## Ag3Pt2, (110)-oriented film, about 9 Å thick ({210} on the underlying cubic axes), with Cu for the outermost Ag
HSE06 hybrid DFT results
near-Fermi-level density of states (DOS, window half-width ≈ 0.2 eV): 0.409 states/eV per atom